DFT results

With DFT (PBE), we obtain for In4Sb3As (P-43m, no. 215) a mass density of 5.373 g/cc, an average nearest-neighbor distance of 2.779 Å, an a of 6.526 Å, an As–neighbour distance averaged over the 4 closest atoms of 2.730 Å and a Sb–neighbour distance averaged over the 4 closest atoms of 2.859 Å.
Calculations on ZnIn3Al6 (P1, no. 1) with DFT (PBEsol) yield a mass density of 4.784 g/cc, an average nearest-neighbor distance of 2.746 Å, an a of 5.613 Å, a unit cell dimension b of 6.224 Å and a unit cell dimension c of 6.419 Å.